We ran r2SCAN meta-GGA on nickel beryllium silicide (Ni$_{2}$BeSi$_{2}$) (space group P$\bar{3}$m1, trigonal) and found that its mean Bader charge (Ni) is -1.17 e, its mean Bader charge (Be) is 1.58 e and its mean Bader charge (Si) is 0.38 e.
When TiTaW$_{6}$ intermetallic (space group P4/mmm, tetragonal) is calculated with r2SCAN meta-GGA, the shear modulus is 102 GPa, the Young's modulus is 273 GPa, the Poisson ratio is 0.33, the density is 17.2 g/cm³, the hydrostatic bulk modulus is 276 GPa and the universal anisotropy index is 0.09.
We ran r2SCAN+rVV10 on As1 Bi2 P1 (space group R3m, rhombohedral) and found that its mean Bader charge (Bi) is 0.64 e, its mean Bader charge (As) is -0.57 e and its mean Bader charge (P) is -0.71 e.
When Br1 Cl2 Cs4 H1 (space group P2/m, monoclinic) is calculated with r2SCAN+rVV10, the electron mass (along b) is 0.61 m_e, the electron mass (at 7° from [101]) is 0.71 m_e and the electron mass (at 7° from [10−1]) is 0.97 m_e.
When MnFeCo2 (space group P4/mmm) is calculated with r2SCAN meta-GGA, the mean Bader basin volume (Mn) is 10.6 Å³, the mean Bader basin volume (Fe) is 10.9 Å³ and the mean Bader basin volume (Co) is 12.2 Å³.
When As1 Hf1 Sb1 Ti1 (space group P$\bar{3}$m1, trigonal) is calculated with r2SCAN meta-GGA, the computed band gap with spin-orbit coupling is 0.00 eV.
When lithium strontium plutonium selenide (LiSr$_{2}$PuSe$_{4}$) (space group P2/m, monoclinic) is calculated with r2SCAN+rVV10, the sizes of spin moments (with spin-orbit coupling, Pu) is 4.63 μB.
We ran r2SCAN+U on magnesium manganese chromium oxide (Mg$_{14}$MnCrO$_{16}$) (space group Pmmm, orthorhombic) and found that its distance to the next valence band of its spin is 1.53 eV.
We ran r2SCAN+rVV10 on CsLiHgBr4 (space group P21/m) and found that its hole mass (along b) is 0.48 m_e, its hole mass (at 2° from a) is 3.7 m_e and its hole mass (at 2° from the normal to the ab plane) is 49 m_e.
When V$_{2}$Co$_{9}$Zn intermetallic (space group P4/mmm, tetragonal) is calculated with r2SCAN meta-GGA, the reflectance (450 nm) is 62 %, the reflectance (550 nm) is 66 %, the reflectance (633 nm) is 68 % and the reflectance (650 nm) is 68 %.
When Ac1 O12 Sb5 (space group R$\bar{3}$m, rhombohedral) is calculated with r2SCAN meta-GGA, the electrons per atom (filled shells, Sb 5p) is 1.2, the band centre from the valence band top (filled shells, Sb 5p) is -3.71 eV, the electrons per atom (filled shells, O 2p) is 5.0 and the band centre from the valence band top (filled shells, O 2p) is -2.23 eV.
When scandium iridium indium boride (Sc$_{2}$Ir$_{5}$InB$_{2}$) (space group P4/mbm, tetragonal) is calculated with r2SCAN meta-GGA, the states at the Fermi level per eV per atom of its element (Sc 3d) is 0.13, the states at the Fermi level per eV per atom of its element (Ir 5d) is 0.15, the states at the Fermi level per eV per atom of its element (In 5s) is 0.006, the states at the Fermi level per eV per atom of its element (In 5p) is 0.064 and the states at the Fermi level per eV per atom of its element (B 2p) is 0.070.